Computed values

HSE06@PBE run on Ge3Si3N8 in Imm2 finished: calculated band gap Eg = 3.40 eV
rev-vdW-DF2 run on Ge2Al2S5 in P-3m1 finished: a-axis lattice constant = 3.625 Å, lattice parameter c = 15.07 Å, mass density = 3.481 g cm⁻³, avg. NN distance rNN = 2.519 Å, avg. interlayer spacing = 15.07 Å